Compound	Space group	System	Method	Theoretical E_g [eV]
Ca4FeO5(001)	I4/m	film thickness 9.4 Å	HSE	2.3
LaRuFeSi2(100)	I-4m2	film thickness 8.2 Å	MGGAC	0.0
TiSnSe2Te2	P2/m	freestanding sheet, 2 layers thick	LDA	0.0
Mg2PbMnO6	R3	-	DD-RSH-CAM	2.9
LaPd2Ga(11-20)	R-3m	film thickness 6.6 Å	TM	0.0
TaMoS2Se2	Pmc21	-	HSE06+D3(BJ)	0.0
V3PdCu	I4mm	-	r2SCAN+SOC	0.0
Ag2CdSiS3Se(010)	Cm	film thickness 3.9 Å	HSE	2.9
RbBS2	R-3c	(11-20) surface, 7.9 Å film	HISS+SOC	4.1
Nb5Al(010)	Cmmm	film thickness 13.6 Å	r²SCAN	0.0
SrCa2Te3	Immm	-	HSE	2.4
YNi2CuGa4	R-3m	-	r²SCAN	0.0